[r2SCAN with spin-orbit coupling] NaInSnTe4 (#82): r2SCAN Rashba coefficient αR at the CBM = 0.23 eV Å, Rashba parameter at the VBM (r2SCAN) = 0.44 eV Å, ΔE_valley (VBM, r2SCAN) = 0.000 meV
[r2SCAN with spin-orbit coupling] CdSb2Po2Br4 (P3m1): r2SCAN Rashba coefficient αR at the CBM = 0.61 eV Å, single-axis share of the spin texture at the conduction band minimum in r²SCAN = 50 %, r²SCAN-calculated overall uniaxial share of spin polarisation at the conduction band edge = 50 %, ΔE_valley (VBM, r2SCAN) = 0.000 meV
[r2SCAN with spin-orbit coupling] InGa2AlSb4 (#31): r2SCAN Rashba coefficient αR at the CBM = 0.53 eV Å, single-axis share of the spin texture at the conduction band minimum in r²SCAN = 60 %, r²SCAN-calculated overall uniaxial share of spin polarisation at the conduction band edge = 60 %, ΔE_valley (VBM, r2SCAN) = 0.000 meV
[r2SCAN with spin-orbit coupling] α-HC(NH2)2SnI3 (Amm2): r2SCAN Rashba coefficient αR at the CBM = 1.06 eV Å, Rashba parameter at the VBM (r2SCAN) = 1.41 eV Å, ΔE_valley (VBM, r2SCAN) = 0.000 meV
[r2SCAN with spin-orbit coupling] ordered CdI0.5Br0.5 (#156): r2SCAN Rashba coefficient αR at the CBM = 0.21 eV Å, single-axis share of the spin texture at the conduction band minimum in r²SCAN = 50 %, r²SCAN-calculated overall uniaxial share of spin polarisation at the conduction band edge = 50 %, ΔE_valley (VBM, r2SCAN) = 0.000 meV
[r2SCAN with spin-orbit coupling] Hg3Ga2Te5Br2 (Amm2): r2SCAN Rashba coefficient αR at the CBM = 1.34 eV Å, single-axis share of the spin texture at the conduction band minimum in r²SCAN = 95 %, r²SCAN-calculated overall uniaxial share of spin polarisation at the conduction band edge = 95 %, ΔE_valley (VBM, r2SCAN) = 0.000 meV
[r2SCAN with spin-orbit coupling] TlAsS2 (#9): r2SCAN Rashba coefficient αR at the CBM = 0.26 eV Å, single-axis share of the spin texture at the conduction band minimum in r²SCAN = 97 %, r²SCAN-calculated overall uniaxial share of spin polarisation at the conduction band edge = 94 %, ΔE_valley (VBM, r2SCAN) = 0.000 meV
[r2SCAN with spin-orbit coupling] LiInS2 (#26): r2SCAN Rashba coefficient αR at the CBM = 0.00 eV Å, ΔE_valley (VBM, r2SCAN) = 0.000 meV